When the band of the skeletal bend at C bonded to O and Ru (mixed with the skeletal bend at Ru bonded to seven C and O; skeletal bend at CH bonded to two C and Ru; the highest in wavenumber of 3 such; 2 modes per cell) at the reacting site before the step O-Ru(C5H5)(CO)2* + H2O → O-Ru(OH)(CO)2* + CpH (earlier: RuCpEt(CO)2 binds at O-H and loses Et as C2H6) on SiO2(101) (α-cristobalite, 4.9 single silanols/nm²) (cell area 1.6 nm²) is calculated with rev-vdW-DF2 (remark: such values missed their lab check in r2SCAN+rVV10), the harmonic vibrational frequency (intensity-weighted average) is 559 cm^-1.
When a nearest-neighbor O(C)–Sn(C) pair in diamond (C) (charge -1, spin 1/2, about C1 symmetry, nucleus: C with 3 C at 1.48 to 1.50 Å and 1 Sn at 2.52 Å, with the most spin) is calculated with r²SCAN on HSE06 geometries, the Voronoi spin population of the atom is 0.615 electrons.
We ran HISS on (V_O + H) near the interface of amorphous SiO2 with overlying monoclinic HfO2(001) (within monoclinic HfO2, 0.5 Å away from interface no. 2) (remark: one site in one model; the same calculation in HSE06 missed its lab check) and found that its CTL (+1/-1) relative to the m-HfO2 VBM is 4.93 eV.
We ran RPBE on r²SCAN geometries on Pd migration by the vacancy mechanism in MoC (space group P-6m2) (on C's site, paired with a vacancy of C) (remark: not checked against measurements; an upper bound; activation energies built on it missed their lab check) and found that its migration barrier within the (001) plane is 2.66 eV, its upper bound on the migration barrier for three-dimensional diffusion is 4.13 eV and its highest saddle-point energy for solute jumps, relative to the most stable solute–vacancy pair is 1.30 eV.
When an interstitial Fe defect in the near-interface region of model 2 of the SiO2/Si(001) stack (bonded to 4 O (charge +2) or 6 Si (charge -2), 1.5 Å into Si from interface 1) is calculated with r²SCAN (remark: one site in one model; one charge is only metastable; includes a wider rearrangement of the stack; the defect moves or rebonds away from this site), the (0/-1) charge transition level above the Si VBM is 1.21 eV.
We ran rev-vdW-DF2//r²SCAN+rVV10 on the reaction O-H* + Mn(EtCp)2 → O-Mn(EtCp)* + EtCpH (first ligand exchange) on hydroxylated (0001) surface of α-Al2O3 with a bridging OH density of 15.3 nm⁻² (1.37 nm² surface cell) (remark: r2SCAN+rVV10 missed its lab check on barriers; crowded by its periodic images; the gas's spin state is unsure) and found that its ΔE‡ measured from the infinitely separated reactants is -0.33 eV.
We ran r²SCAN on a nearest-neighbor S(O)–Sn(Hf) pair in monoclinic HfO2 (space group P21/c, no. 14) (charge state 0, at the O site coordinated by 3 Hf at 2.04–2.14 Å) and found that its net Bader charge of one oxygen atom located 3.1 Å from the centre of the defect is -1.34 e, its net Bader charge of one hafnium atom located 3.2 Å from the centre of the defect is 2.66 e, its net Bader charge of one hafnium atom located 3.3 Å from the centre of the defect is 2.56 e, its net Bader charge of one oxygen atom located 3.3 Å from the centre of the defect is -1.35 e, its net Bader charge of one oxygen atom located 3.4 Å from the centre of the defect is -1.35 e and its net Bader charge of one oxygen atom located 3.6 Å from the centre of the defect is -1.35 e.
When the gallium recoil atom in InGaAs2 (CuAu-type ordered zincblende, As_4 first-neighbour shell, 144 atoms, T = 0 K, direction about 3° from [111] and 5° to the closest bond, passing 0.2 Å from the As atom 2.5 Å ahead, one MD run with a 13.1 eV recoil) is calculated with r²SCAN molecular dynamics, the number of arsenic vacancies remaining is 0.00, the number of gallium vacancies remaining is 0.00, the number of indium vacancies remaining is 0.00, the final N_int + N_off-site + N_antisite is 2, the number of replacement atoms (excluding antisites) is 1 and the final displacement of the primary knock-on atom is 0.2 Å.
We ran HSE06 + transition-state theory with a kT/h prefactor on O-vacancy defect near the interface between HfSiO4 and Si(001) (0.4 Å into the amorphous HfSiO4 from interface 1, the upper (001) face of Si against HfSiO4, total charge 0, reaction: the O vacancy + H2 → 2 H on its cations) (remark: one path at one site in one model; not checked against measurements) and found that its base-10 logarithm of the zero-point-corrected forward rate in s⁻¹ at 125 °C is 2.6, its base-10 logarithm of the zero-point-corrected forward rate in s⁻¹ at 400 °C is 7.0, its decadic logarithm of the ZPVE-corrected rate constant of the reverse reaction in s⁻¹ at 125 °C is 0.4 and its decadic logarithm of the ZPVE-corrected rate constant of the reverse reaction in s⁻¹ at 400 °C is 5.7.
We ran B3LYP-D4/C-PCM with 12 explicit outer waters on the [WCl(OH)3(H2O)2] species in an aqueous medium (geometry: octahedral, multiplicity: 3) and found that its av. W–Cl bond distance is 2.432 Å, its average W–OH bond length is 1.977 Å, its average W–O_w bond distance is 2.200 Å, its number of hydrogen bonds donated to outer-sphere water molecules is 5 and its number of H-bonds accepted by the solute from the outer waters is 4.
We ran r²SCAN+rVV10 on rev-vdW-DF2 geometries on an ordered monolayer of the phosphonic acid C7H9O3P (R-PO(OH)2 → RPO3H* + H*, R = benzyl, H* on a surface anion) on clean (10-10) facet of GaN (1-molecule cell, 3.04 molecules/nm²) (remark: not checked against measurements; protons moved, so the layer isn't quite the equation's product) and found that its grafting energy per molecule from the vapour onto the ungrafted surface (favourable when negative) is -5.99 eV.
We ran r²SCAN on a Ga atom (bonded to 5 O; 3.62 Å from the defect) (the lower in coupling of 2 such) at an O vacancy (charge 0; the missing O was bonded to 1 In and 2 Ga; nearest metals In at 1.3 Å, Ga at 1.8 Å, Ga at 2.4 Å, In at 3.3 Å and Zn at 3.5 Å) in In-Ga-Zn oxide (amorphous, 2:3:1 metal atomic ratio) (remark: such values missed their lab check; a learned potential made the glass) and found that its ⁷¹Ga quadrupolar coupling constant C_Q is -10.7 MHz and its η (EFG) is 0.72.